- HfPd3 (Pm-3m): hybrid DFT (HSE06) near-Fermi-level density of states (DOS, window half-width ≈ 0.4 eV) 0.228 states/eV per atom
- Ta2Nb7 (C2/m): WC near-Fermi-level density of states (DOS, window half-width ≈ 0.4 eV) 1.414 states/eV per atom
- Cr2Ni3Pt3 (Fmmm): DFT-PBEsol near-Fermi-level density of states (DOS, window half-width ≈ 0.4 eV) 1.193 states/eV per atom, spin polarisation near the Fermi level 60.50 %, G_H 120.5 GPa, E_VRH 309.4 GPa, Γ-point frequency of the computational cell's topmost phonon branch 273.5 cm^-1, maximum site-projected spin moment 2.412 μB
- Ti8Mo2NiPt (I4/mmm): DFT-PBEsol near-Fermi-level density of states (DOS, window half-width ≈ 0.4 eV) 1.279 states/eV per atom, Γ-point frequency of the computational cell's topmost phonon branch 289.6 cm^-1
- ScAl2 (P63/mmc): hybrid DFT (HSE06) near-Fermi-level density of states (DOS, window half-width ≈ 0.4 eV) 0.468 states/eV per atom
- TaSi5C4Ge2 (P3m1): DFT (r2SCAN) near-Fermi-level density of states (DOS, window half-width ≈ 0.4 eV) 0.257 states/eV per atom
- ZrMoTe4 (Pmmn): BEEF-vdW near-Fermi-level density of states (DOS, window half-width ≈ 0.4 eV) 0.753 states/eV per atom
- Ti6Nb2Pd3Pt (I4mm): DFT (r2SCAN) near-Fermi-level density of states (DOS, window half-width ≈ 0.4 eV) 1.128 states/eV per atom, Γ-point frequency of the computational cell's topmost phonon branch 279.7 cm^-1